Calculated properties

CCHCC adsorbate on Mo(110) by r2SCAN+rVV10//rev-vdW-DF2 (remark: the same calculation in rev-vdW-DF2 missed its lab check) => formation energy ΔE_f with respect to gaseous CH₄ and H₂ 4.14 eV
one extra H2O molecule (intact or dissociated into two OH groups) in a-InGaZnO₄ (cooling rate 270 K/ps), at a site beside a void where it rests at charge 0 as two hydroxyls, with O bonded to Ga at 1.91 Å, In at 2.22 Å, Zn at 2.35 Å, and O bonded to Zn at 2.00 Å, Zn at 2.06 Å, In at 2.25 Å, Fermi level at the conduction band minimum, against water vapour by DD-PBE0 (remark: a learned potential made the glass; not checked against measurements, and a related check on crystals missed; without dispersion; one site in one model; includes a lasting rearrangement of the glass) => E_form, charge state 0 -1.47 eV
interstitial H near the interface of amorphous Al2O3 on β-Ga2O3(-201), 0.0 Å into the β-Ga2O3 from interface 2, bonded to 1 O at charge +1, bonded to 1 Ga at charge -1, Fermi level at the VBM of β-Ga2O3, against H2 molecules by HSE06 (remark: one site in one model; not checked against measurements) => E_form(q = +1) -3.54 eV
CH₃N(CH₃)CH₂CN(CH₂)CH₃ on Si-terminated NiSi₂(111) by optB88-vdW//rev-vdW-DF2 (remark: the same calculation in rev-vdW-DF2 missed its lab check) => formation energy relative to CH₄(g), NH₃(g) and H₂(g) 5.26 eV
single Cl-for-O substitution in an amorphous oxide with cation composition In:Ga:Zn = 5:1:3, fourfold O site in the pristine host with Ga at 1.88 Å and In at 2.16, 2.18 and 2.23 Å, E_F = E_C, ½Cl₂ and ½O₂ as references by HSE06 (remark: a learned potential made the glass; not checked against measurements; one site in one model) => E_form, charge state +1 2.67 eV, E_form, charge state -1 4.53 eV
SiI₂OC(CH₃)(CHC(CH₃)(O)) adsorbate on the Si-terminated PtSi(011) slab (bulk lattice constants b < a < c) by RPBE//rev-vdW-DF2 (remark: the same calculation in rev-vdW-DF2 missed its lab check) => E_f vs. CH₄(g), H₂O(g), SiH₄(g), HI(g) and H₂(g) 3.41 eV
Mo(NH₂)F₃ on Mo/N-terminated β-Mo₂N(001) by optB88-vdW//rev-vdW-DF2 (remark: the same calculation in rev-vdW-DF2 missed its lab check) => reaction energy to form it from solid molybdenum and gaseous HF, NH₃ and H₂ -5.37 eV
single Cl-for-O substitution in an amorphous oxide with cation composition In:Ga:Zn = 1:3:6, mean over sites, E_F = E_CBM, vs. ½Cl₂ and ½O₂ by HSE06 (relaxed in HSE06) (remark: a learned potential made the glass; not checked against measurements) => E_form, charge state +1 1.89 eV
interstitial oxygen in amorphous indium gallium oxide (In:Ga = 1:5), at a site where it rests at charge 0 as a peroxide ion, with O bonded to Ga at 1.94 Å, Ga at 1.95 Å, and O bonded to Ga at 1.94 Å, Fermi level at the conduction band minimum, against ½O2 by DD-PBE0 (remark: a learned potential made the glass; not checked against measurements, and a related check on crystals missed; one site in one model) => E_form, charge state 0 1.15 eV
CH2CC adsorbed on Ru(10-11) by RPBE//rev-vdW-DF2 (remark: the same calculation in rev-vdW-DF2 missed its lab check) => formation energy ΔE_f with respect to gaseous CH₄ and H₂ 3.50 eV
Ta(C2H4)F4 adsorbed on Al-terminated Al3Ta(110) by rev-vdW-DF2 (remark: this method missed its lab check; some starts fell apart, so it may be short-lived) => reaction energy to form it from solid tantalum and gaseous CH₄, HF and H₂ -4.64 eV
HCO* on Hf/N-terminated HfN(100) by rev-vdW-DF2 (remark: this method missed its lab check; the program warned about an electronic state) => formation energy relative to CH₄(g), H₂O(g) and H₂(g) 0.91 eV